Calculated properties

Within optB86b-vdW, C1 Ge1 Si2 (space group #25) (-2.25% axial strain in the [010] direction) is found to have a calculated VBM–CBM gap of 0.00 eV. Within SevenNet-0 (machine-learned potential), Bi1 Ga2 O8 P1 (space group #65) is found to have a ΔE<sub>f</sub> of -1.45 eV per atom. Within TM, As1 Bi1 Hf1 (space group #129) is found to have a DOS within ~0.2 eV of E<sub>F</sub> of 0.283 states/eV per atom. Ag3 Ca1 Ge1 (space group #99) was studied in DFT-PBEsol, where its resistivity ρ at 300 K equals 23.5 μΩ·cm. O8 Ru4 Ti1 (space group #12) was studied in hybrid DFT (HSE06), where its calculated VBM–CBM gap equals 0.00 eV. Al5 P4 Sb1 (space group #82) was studied in DFT-PBEsol, where its direction-averaged hole mass m<sub>h</sub> (harmonic mean) equals 0.328 mₑ, its arithmetic mean of the Voigt and Reuss shear moduli equals 41.58 GPa, its VRH Young's modulus equals 106.0 GPa, its C<sub>11</sub> equals 125.3 GPa, its C<sub>12</sub> equals 50.49 GPa and its C<sub>13</sub> equals 59.76 GPa. Within r2SCAN0, C1 N1 Rb1 (space group #59) is found to have a cell volume per atom of 26.1 Å^3/atom. Within mBEEF, LaInTe2 (space group R3m) is found to have a cell volume per atom of 38.9 Å^3/atom. Ba1 Cd2 O3 (space group #164) was studied in hybrid DFT (HSE06), where its calculated VBM–CBM gap equals 1.95 eV. Within PET-OMat-S (machine-learned potential), Ir2 Ni2 V1 (space group #12) (remark: without LO-TO splitting) is found to have a highest-frequency Γ mode without LO–TO splitting of 226 cm-1. 4H(a)-tantalum diselenide (-2% biaxial strain parallel to (0001)) was studied in rVV10, where its DOS within ~0.4 eV of E<sub>F</sub> equals 0.670 states/eV per atom, its strain energy E<sub>s</sub> equals 11.32 meV atom⁻¹ and its mean in-plane normal stress in the tension-positive convention equals -4.114 GPa. Cd4 Mg1 S6 Zn1 (space group #156) was studied in PET-MAD-S 1.6 (machine-learned potential) (remark: without LO-TO splitting), where its highest-frequency Γ mode without LO–TO splitting equals 384 cm-1. Within DFT (r2SCAN), As1 Ga3 N1 Sb1 (space group #9) is found to have a DOS within ~0.4 eV of E<sub>F</sub> of 0.066 states/eV per atom, an arithmetic mean of the Voigt and Reuss shear moduli of 48.82 GPa, a VRH Young's modulus of 121.9 GPa, a highest Γ-point phonon frequency of the simulation cell of 587.8 cm-1, an enthalpy of mixing ΔH<sub>mix</sub> from the Imm2 end members Ga<sub>3</sub>NAs<sub>2</sub> and Ga<sub>3</sub>NSb<sub>2</sub> of 20.32 meV atom⁻¹ and a VRH Poisson's ratio of 0.248. Within DFT-PBEsol, KLiGeF6 (space group P312) is found to have an ε(0) of 5.1. Rb2Li2TeSe (space group Imma) (+1% uniaxial strain along [001]) was studied in DFT (r2SCAN), where its strain energy E<sub>s</sub> equals 0.218 meV atom⁻¹ and its axial stress under uniaxial loading (tensile positive) equals 0.232 GPa. Within DFT (r2SCAN), monocalcium aluminate (CaAl<sub>2</sub>O<sub>4</sub>) (space group #11) (-0.8% biaxial strain parallel to (001)) is found to have a lowest zone-centre optic mode frequency (negative when imaginary) of 162.8 cm-1.